DFT results

crystal & space group & system & measured & functional & remark & result \\
\hline
ordered Cd$_{0.25}$Mg$_{0.75}$O & R$\bar{3}$m & - & - & PBEsol & doubtful & cell length c 30.43 Å \\
Ir$_{3}$Fe & P4/mmm & +2.25% (001) biaxial strain & unstrained Ir3Fe (chengdeite, Pm-3m): density 19.3 g/cm³ (X-ray density) & PBEsol & - & cell length c 3.847 Å; density ρ 19.16 g/cc; average distance from each atom to its closest neighbor 2.668 Å; shortest Ir nearest-neighbour distance 2.668 Å; d$_{max}$ from Ir to its first coordination shell 2.723 Å; relative change in the (001) interplanar spacing -1.914 % \\